First-principles data

Within DFT-r2SCAN, RhAg2Zn3 (P4/mmm) is found to have a V/N of 14.8 Å3/atom.
Within PET-OMAD-S (machine-learned potential), rhombohedral SnTi6ZrSi3 (No. 160) is found to have a V/N of 16.2 Å3/atom.
Within DFT-HSE06, hexagonal CuTi6Se2 (No. 189) is found to have a V/N of 15.6 Å3/atom.
tetragonal ZnPt2ScSr (No. 119) was studied in DFT-PBEsol, where its V/N equals 20.7 Å3/atom.
monoclinic Cu6Ag6Ru3Co (No. 6) was studied in MACE-MPA-0 (machine-learned potential), where its V/N equals 14.7 Å3/atom.
Within HSEsol, monoclinic PtPd3Nb4Ge4 (No. 6) is found to have a V/N of 15.4 Å3/atom.
Within MACE-MPA-0+D3(BJ) (machine-learned potential), monoclinic InSeS (No. 8) is found to have a V/N of 24.2 Å3/atom.
Within DFT-PBEsol, orthorhombic Ru12MoV3 (No. 44) is found to have a V/N of 13.4 Å3/atom.